Q: What does r2SCAN on HSE06 geometries give for substitutional phosphorus on the silicon site complexed with substitutional boron on the silicon site in quartz (SiO2) (space group P3221, #154) (charge +1, spin 1/2, about C1 symmetry, nucleus: O with 2 Si at 1.59 to 1.62 Å, 2.64 Å from the atom with the most spin) (remark: in a test radical the isotropic part was over 25% off the all-electron value)?
A: The isotropic ¹⁷O hyperfine constant A_iso is -5.21 MHz and the b(¹⁷O) in A∥ = a + 2b is -7.75 MHz.

Q: What does r2SCAN on HSE06 geometries give for a native oxygen interstitial complexed with a native oxygen interstitial in ordered Hf0.5Zr0.5O2 (space group Pc, #7) (polar orthorhombic phase, Hf and Zr in alternate (001) planes, charge -1, spin 1/2, about C1 symmetry, nucleus: O with 1 O at 2.01 Å, 2 Hf at 2.06 to 2.46 Å and 1 Zr at 2.10 Å, part of the defect and with the most spin) (remark: this charge is never the stable one; in a test radical the isotropic part was over 25% off the all-electron value)?
A: The isotropic ¹⁷O hyperfine constant A_iso is -88.2 MHz and the b(¹⁷O) in A∥ = a + 2b is -85.6 MHz.

Q: What does r2SCAN on HSE06 geometries give for substitutional vanadium on the gallium site in InGaZnO4 (space group P2/m, #10) (Ga and Zn ordered in rows, charge +1, spin 1/2, about Cs symmetry, nucleus: O with 1 Ga at 1.87 Å, 2 Zn at 2.02 Å and 1 V at 2.12 Å, 2.12 Å from the atom with the most spin) (remark: in a test radical the isotropic part was over 25% off the all-electron value)?
A: The isotropic ¹⁷O hyperfine constant A_iso is 0.13 MHz and the b(¹⁷O) in A∥ = a + 2b is -0.87 MHz.

Task: estimate the HSE06 hybrid DFT result for a native oxygen interstitial in β-Ga2O3 (charge -1, spin 1/2, about Ci symmetry, nucleus: O with 3 Ga at 1.81 to 1.95 Å, 4.59 Å from the atom with the most spin, mean of 2 alike) (remark: this charge is never the stable one).
Answer: isotropic ¹⁷O hyperfine constant A_iso -7.21 MHz, b(¹⁷O) in A∥ = a + 2b -1.69 MHz, quadrupolar coupling constant χ of oxygen-17 6.49 MHz, EFG asymmetry parameter η 0.15, integrated spin magnetization in the atom's Voronoi volume 0.009 electrons and spin-up minus spin-down s occupation in the atom's PAW sphere 0.001 electrons

Q: What does r2SCAN on HSE06 geometries give for an oxygen vacancy complexed with substitutional lanthanum on the hafnium site in monoclinic HfO2 (charge 0, spin 1/2, on the O site with 3 Hf at a mean 2.08 Å, about C1 symmetry, nucleus: O with 3 Hf at 2.06 to 2.17 Å, 3.72 Å from the atom with the most spin) (remark: in a test radical the isotropic part was over 25% off the all-electron value)?
A: The isotropic ¹⁷O hyperfine constant A_iso is -11.6 MHz and the b(¹⁷O) in A∥ = a + 2b is -2.24 MHz.

Task: estimate the HSE06 hybrid DFT result for an aluminum vacancy in theta-Al2O3 (charge +2, spin 3/2, on the Al site with 4 O at a mean 1.77 Å, about C1 symmetry, nucleus: O with 2 Al at 1.90 Å, with the most spin) (remark: a lower, rearranged state exists; the state is in doubt; the ground state is unsure).
Answer: isotropic ¹⁷O hyperfine constant A_iso -15.2 MHz, b(¹⁷O) in A∥ = a + 2b -44.5 MHz, quadrupolar coupling constant χ of oxygen-17 -15.7 MHz, EFG asymmetry parameter η 0.22, integrated spin magnetization in the atom's Voronoi volume 0.915 electrons and spin-up minus spin-down s occupation in the atom's PAW sphere 0.013 electrons

Task: estimate the HSE06 hybrid DFT result for a titanium vacancy in anatase (TiO2) (charge -1, spin 1/2, about Cs symmetry, nucleus: O with 1 O at 1.31 Å and 2 Ti at 2.01 to 2.23 Å, 1.31 Å from the atom with the most spin) (remark: this charge is never the stable one; the state is in doubt).
Answer: isotropic ¹⁷O hyperfine constant A_iso -41.1 MHz, b(¹⁷O) in A∥ = a + 2b -75.6 MHz, quadrupolar coupling constant χ of oxygen-17 -12.9 MHz, EFG asymmetry parameter η 0.55, integrated spin magnetization in the atom's Voronoi volume 0.420 electrons and spin-up minus spin-down s occupation in the atom's PAW sphere 0.007 electrons

Q: What does DD-PBE0 on HSE06 geometries give for a vacancy of O in MgO (space group Fm-3m) (charge +1, spin 1/2, about Oh symmetry, nucleus: O with 6 Mg at 2.10 to 2.11 Å, 3.57 Å from the atom with the most spin, mean of 24 alike)?
A: The isotropic ¹⁷O hyperfine constant A_iso is -0.66 MHz, the b(¹⁷O) in A∥ = a + 2b is -0.10 MHz, the quadrupolar coupling constant χ of oxygen-17 is -0.04 MHz and the integrated spin magnetization in the atom's Voronoi volume is 0.000 electrons.

Task: estimate the PBEsol on HSE06 geometries result for substitutional aluminum on the titanium site in tetragonal SrTiO3 (charge +1, spin 1, about C1 symmetry, nucleus: O with 2 Ti at 1.90 to 2.04 Å and 2 Sr at 2.67 to 2.72 Å, 2.72 Å from the atom with the most spin, mean of 2 alike) (remark: some of the distortion may be the host's own).
Answer: isotropic ¹⁷O hyperfine constant A_iso -2.21 MHz, b(¹⁷O) in A∥ = a + 2b -5.23 MHz, quadrupolar coupling constant χ of oxygen-17 -1.07 MHz and integrated spin magnetization in the atom's Voronoi volume 0.068 electrons

Q: What does HSE06 hybrid DFT give for an oxygen vacancy complexed with substitutional carbon on the oxygen site in monoclinic ZrO2 (charge +1, spin 1/2, on the O site with 4 Zr at a mean 2.21 Å and the O site with 3 Zr at a mean 2.09 Å, about C1 symmetry, nucleus: O with 4 Zr at 2.14 to 2.34 Å, 2.67 Å from the atom with the most spin) (remark: this charge is never the stable one)?
A: The isotropic ¹⁷O hyperfine constant A_iso is -27.1 MHz, the b(¹⁷O) in A∥ = a + 2b is -9.83 MHz, the quadrupolar coupling constant χ of oxygen-17 is -0.96 MHz, the EFG asymmetry parameter η is 0.81, the integrated spin magnetization in the atom's Voronoi volume is 0.063 electrons and the spin-up minus spin-down s occupation in the atom's PAW sphere is 0.003 electrons.

Task: estimate the r2SCAN on HSE06 geometries result for substitutional ruthenium on the zinc site in wurtzite ZnO (charge +3, spin 1/2, about Cs symmetry, nucleus: O with 4 Zn at 1.93 to 1.99 Å, 3.95 Å from the atom with the most spin, mean of 2 alike) (remark: in a test radical the isotropic part was over 25% off the all-electron value).
Answer: isotropic ¹⁷O hyperfine constant A_iso -3.86 MHz and b(¹⁷O) in A∥ = a + 2b -1.62 MHz